Computed values

| crystal | symmetry | system | theory | remark | result |
|---|---|---|---|---|---|
| WMo5N6 | R32 | neutral W vacancy, 48-atom cell | HISS | - | density of states within about 0.4 eV of the Fermi energy 0.391 states/eV per atom |
| La8Ge3AsTe4 | R-3m | Cl substituting for Te (site 2 of 2), 1 in 8 | HSE06 hybrid DFT | - | density of states within about 0.4 eV of the Fermi energy 0.239 states/eV per atom |
| ordered SrSi0.25Ge0.75 | Pmm2 | - | HSE06 hybrid DFT | - | density of states within about 0.4 eV of the Fermi energy 0.301 states/eV per atom |
| ZrIn2Ga | P4/mmm | point defect Ta_Zr, substituted fraction x = 1/8 | r²SCAN+D3(BJ)-ATM | - | density of states within about 0.4 eV of the Fermi energy 0.401 states/eV per atom |
| MoCoP | Pnma | neutral point defect V_Mo, 24-atom simulation cell | DFT (PBEsol) | - | density of states within about 0.4 eV of the Fermi energy 0.732 states/eV per atom |
| Ba2MgPd4Sb3 | P-4m2 | neutral point defect Sb_Pd (site 1 of 3), 40-atom simulation cell | HSE06 hybrid DFT | - | density of states within about 0.4 eV of the Fermi energy 0.336 states/eV per atom |
| MnAl6 | Cmcm | Ag substituting for Mn, 1 in 6 | TPSS | - | density of states within about 0.4 eV of the Fermi energy 0.330 states/eV per atom |
| Zr3O | P6322 | Re substituting for Zr, 1 in 18 | r²SCAN+SOC | - | density of states within about 0.4 eV of the Fermi energy 0.613 states/eV per atom |
| RhCoZnGa | F-43m | Hg substituting for Ga, 1 in 8 | r²SCAN+SOC | - | density of states within about 0.4 eV of the Fermi energy 0.562 states/eV per atom |
| Ba4Pd8As4Bi3Sb | Amm2 | - | DFT (PBEsol) | doubtful: it relaxed to a cell whose proportions differ from the given one's by over 8% | density of states within about 0.4 eV of the Fermi energy 0.444 states/eV per atom; BaPd2AsSb–BaPd2AsBi mixing energy (I4/mmm endmembers as reference) 0.164 meV atom⁻¹ |
| TiAuIn | Cmcm | - | DFT-LDA | doubtful: the average over energy may be far from the value at the Fermi level itself, and can even change the other way | density of states within about 0.4 eV of the Fermi energy 0.967 states/eV per atom |
| Mg3Ni2Ga | Fd-3m | neutral point defect V_Ga, 24-atom simulation cell | DFT-LDA | - | density of states within about 0.4 eV of the Fermi energy 0.535 states/eV per atom |
| B2 IrAl | Pm-3m | point defect Mg_Al, substituted fraction x = 1/16 | optB88-vdW | - | density of states within about 0.4 eV of the Fermi energy 0.228 states/eV per atom |
| hexagonal Laves phase Be2W | - | point defect Ta_W, substituted fraction x = 1/12 | HISS | - | density of states within about 0.4 eV of the Fermi energy 0.178 states/eV per atom |
| Ti6PdIn | Pm-3 | neutral point defect Ti_Pd, 32-atom simulation cell | DFT (PBEsol) | - | density of states within about 0.4 eV of the Fermi energy 1.398 states/eV per atom |
| NiAl7 | Fm-3m | point defect Co_Ni, substituted fraction x = 1/4 | DFT-LDA | doubtful | density of states within about 0.4 eV of the Fermi energy 0.447 states/eV per atom |
| Hf3NbAl8 | Cm | point defect Zn_Al (site 2 of 4), substituted fraction x = 1/24 | r2SCAN meta-GGA | - | density of states within about 0.4 eV of the Fermi energy 0.349 states/eV per atom |
| Zr2Pd9Ge | P4/mmm | - | r2SCAN meta-GGA | - | density of states within about 0.4 eV of the Fermi energy 0.211 states/eV per atom |
| RuAsO4 | I41md | point defect S_O (next to 2 As and 1 Ru), substituted fraction x = 1/16 | r²SCAN+D3(BJ)-ATM | doubtful: the cell isn't fully relaxed | density of states within about 0.4 eV of the Fermi energy 0.364 states/eV per atom |
| Hf2Zr2S5O | Cm | - | r2SCAN meta-GGA | - | density of states within about 0.4 eV of the Fermi energy 0.368 states/eV per atom |
| δ-WN | P-6m2 | - | optB88-vdW | - | density of states within about 0.4 eV of the Fermi energy 0.532 states/eV per atom |
| Zr6O3N | R3 | - | DFT (PBEsol) | - | density of states within about 0.4 eV of the Fermi energy 0.414 states/eV per atom; Zr3O2–Zr3N2 mixing energy (R-3c endmembers as reference) -11.05 meV atom⁻¹ |
| NbMnAu2 | P4/mmm | - | r2SCAN meta-GGA | - | density of states within about 0.4 eV of the Fermi energy 0.574 states/eV per atom; largest local magnetic moment (spin contribution) 4.059 μ_B |
| L12 VPt3 | - | point defect Re_Pt, substituted fraction x = 1/24 | r2SCAN meta-GGA | doubtful | density of states within about 0.4 eV of the Fermi energy 0.879 states/eV per atom; spin polarization near EF 56.33 %; net spin magnetisation per cell 10.29 μ_B; largest local magnetic moment (spin contribution) 1.700 μ_B |
| Zr2Ti2CrN5 | I4/mmm | neutral point defect V_Zr, 50-atom simulation cell | DFT (PBEsol) | - | density of states within about 0.4 eV of the Fermi energy 0.369 states/eV per atom; spin polarization near EF 7.86 %; net spin magnetisation per cell 13.33 μ_B; largest local magnetic moment (spin contribution) 2.318 μ_B |
| CoPdNi2 | P4/mmm | point defect Al_Co, substituted fraction x = 1/8 | r²SCAN+rVV10 | - | density of states within about 0.4 eV of the Fermi energy 0.982 states/eV per atom; spin polarization near EF -64.93 %; net spin magnetisation per cell 25.75 μ_B; largest local magnetic moment (spin contribution) 2.075 μ_B |
| HfTe2 | P-3m1 | point defect Ta_Hf, biaxial ε∥ = -2.4% on (0001), 11.1% Ta | rev-vdW-DF2 | - | density of states within about 0.4 eV of the Fermi energy 0.341 states/eV per atom |
| LaVN2 | P31 | point defect P_N, substituted fraction x = 1/18 | r2SCAN meta-GGA | - | density of states within about 0.4 eV of the Fermi energy 0.602 states/eV per atom |
| TiAu4 | C2/m | point defect Pb_Au, substituted fraction x = 1/24 | v2-sregTM | - | density of states within about 0.4 eV of the Fermi energy 0.734 states/eV per atom |
| TiAu12Ag3 | P4/mmm | - | r2SCAN meta-GGA | - | density of states within about 0.4 eV of the Fermi energy 0.440 states/eV per atom; spin polarization near EF 16.71 %; largest local magnetic moment (spin contribution) 0.985 μ_B |
| La4Bi2AsN2 | C2/m | In substituting for Bi, 1 in 6 | r2SCAN meta-GGA | - | density of states within about 0.4 eV of the Fermi energy 0.233 states/eV per atom |
| Zr5Ga3 | P63/mcm | point defect Hf_Zr (8-fold site), substituted fraction x = 1/20 | DFT (PBEsol) | - | density of states within about 0.4 eV of the Fermi energy 0.977 states/eV per atom |